Simulation summary

At the optB88-vdW//r2SCAN+rVV10 level, the reaction [C5H7O2]* + Ru(tmm)(CO)3 → [C5H7O2]Ru(tmm)(CO)2* + CO (Ru(tmm)(CO)3 = tricarbonyl(trimethylenemethane)ruthenium) at a full inhibitor layer of acetylacetone (enol) (bound by Hacac + OH* → C5H7O2* + H2O; 2.8 per nm²), less one molecule per cell, on Cu₂O(100) with 5.6 bridging OH/nm² (model of native copper oxide) (1.43 nm² supercell) (remark: not checked against measurements; the separated products may be too high) shows an overall energy change of reaction from isolated reactants to isolated products of 0.93 eV.
According to LAK on r2SCAN geometries, an In atom (neighbours O at 2.12, 2.14, 2.19, 2.20, 2.22 and 2.33 Å; nearest metal In at 3.16 Å; 4.0 Å from the defect) at an O vacancy (charge +1; the missing O was bonded to 2 Ga and 1 Zn; nearest metals Ga at 1.8 Å, Ga at 1.8 Å, Zn at 2.4 Å, Ga at 3.9 Å and In at 3.9 Å) in amorphous InGaZnO₄ (remark: not checked against measurements; a learned potential made the glass; the isotropic part lacks core polarization; this form is never the stable one in HSE06) has a ¹¹⁵In isotropic hyperfine coupling constant of -16.9 MHz, a weakest principal hyperfine coupling to the indium-115 nucleus of -16.0 MHz, a ¹¹⁵In hyperfine interaction along the principal axis of second-strongest coupling of -17.2 MHz and a largest-magnitude principal value of the ¹¹⁵In hyperfine tensor of -17.5 MHz.
At the PW6B95-D3(BJ)//ωB97X-D3(BJ) level, the gas-phase ligand exchange TaI5 + BH3 → TaHI4 + BH2I (remark: not checked against measurements) shows a ΔrH(298 K) of 30.1 kJ/mol.
At the rev-vdW-DF2 level, an ordered monolayer of the thiol C10H5F17S (R-SH → RS* + H*, R = 1H,1H,2H,2H-perfluorodecyl, H* on a surface anion) on adsorbate-free monoclinic HfO₂(001) surface (2.53 molecules/nm², 2 per cell) (remark: this kind of calculation missed its lab check; such tilts were far too large) shows a mean polar angle of the tail axes w.r.t. the surface normal of 47.5 degrees.
According to r2SCAN+rVV10//rev-vdW-DF2, the elementary step *Al(N(CH₃)₃) → *Al + *N(CH₃)₃ over Co(0001) (remark: the same calculation in rev-vdW-DF2 missed its lab check) has an activation barrier relative to the adsorbed reactant of 1.07 eV.
According to transition-state theory on r2SCAN+rVV10, the reaction Mg-O + HF → Mg-F + H-O of one molecule with one Mg-O bond in a-MgSiO₃ (at one 2.02 Å bond picked for a low product, with the attacked Mg bonded to 5 O, and the leaving O to 1 Si and 2 Mg at angles of 91° and 137° to the bond) (remark: not checked against measurements; a learned potential made the glass; other bonds change too; the search is unsure in glasses with a metal; rough, as the saddle's unstable mode wasn't resolved; a higher saddle may lie on the way; counted from a lower form of the glass; no tunnelling or back reaction) has a log10 of the reaction rate per bond in s⁻¹ at 400 °C, in equilibrium with the gas at 1 bar of 5.0 and a log10 of the reaction rate per bond in s⁻¹ at 900 °C, in equilibrium with the gas at 1 bar of 5.6.
According to r2SCAN, an O atom (bonded to 2 In and 1 Ga; 2.55 Å from the defect) at interstitial H (charge -1; as H on metal; nearest metals Zn at 1.7 Å, In at 2.0 Å, Ga at 2.7 Å, In at 3.2 Å and In at 3.3 Å) in amorphous In-Ga-Zn oxide (In:Ga:Zn = 2:1:1) (remark: such values missed their lab check; a learned potential made the glass; usually not the lowest form at this charge) has a nuclear quadrupole coupling constant C_Q of ¹⁷O of 5.51 MHz and a ηQ of 0.70.
At the r2SCAN+rVV10 level, tricarbonyl(1,3-cyclohexadiene)ruthenium adsorbed on a full inhibitor layer of butylphosphonic acid (bound by BuPO3H2 → PC4H10O3* + ½ H2; 5.6 per nm²) on bare TiN(100) (1.78 nm² cell) (remark: not checked against measurements; its electronic state is in doubt) shows a molecular ΔE_ads (negative for binding) of -0.37 eV.
According to HSE06, Cu on Zr's site in monoclinic ZrO2 (P21/c) (charge +1, spin 1, about C1 symmetry, nucleus: Zr with 7 O at 2.04 to 2.36 Å, 2.36 Å from the atom with the most spin) (remark: hardly checked against measurements for such a metal; a lower, rearranged state exists; the isotropic part is numerically unsure by about 3 MHz; the isotropic part lacks core polarization) has a smallest-magnitude principal value of the ⁹¹Zr hyperfine tensor of 8.85 MHz, an intermediate-magnitude principal value of the ⁹¹Zr hyperfine tensor of 9.59 MHz and a zirconium-91 principal hyperfine coupling (largest in magnitude) of 10.0 MHz.
At the HSE06 level, aluminum vacancies in cubic AlP (charge state -3) (remark: a lower structure may have been missed; this charge state may not be the stable one) shows a vacancy–P distance (4 nearest P atoms) of 2.23 Å.
According to r2SCAN+rVV10, one HF molecule in hydrogenated amorphous silicon carbonitride (SiCN:H) with 21% H (modelled as Si46N32C26H28) (at one cell's bottleneck, centred 1.75 Å from the nearest atom of the undisturbed glass, closest contact F to H 1.82 Å) (remark: not checked against measurements; the glass is a bond-switching model; for the intact gas, which may also react with the glass; the gas reacts beyond the saddle; one of the path's saddles is unconfirmed, so the barrier may be too low) has a permeation barrier (highest point on the lowest-barrier path through the glass, relative to the free gas) of 0.33 eV, a migration energy Em (deepest site to the peak of the lowest-barrier path across the glass) of 1.11 eV and a zero-point energy correction to the permeation barrier of 0.05 eV.
At the HSE06 (partly with r2SCAN force constants) + T-matrix and Boltzmann transport level, substitutional Ta on the Ga site in wurtzite GaN (P6₃mc, hexagonal) (direction-averaged, q = +2, n_def = 1e20 cm⁻³, carrier-phonon scattering not included) (remark: the same calculation in r2SCAN missed its lab check on dopants that give free carriers; the defect's scattering is probably a little low; from a small supercell, whose images affect the defect strongly) shows a suppression of the phonon thermal conductivity at 300 K of 57 % and an additional thermal resistivity at 300 K of 5.6 m K/kW.